First-principles data

Q: What does HSE06 give for cubic As4GeS8 [F-43m] (at 4.5 GPa)?
A: The calculated band gap is 1.5 eV.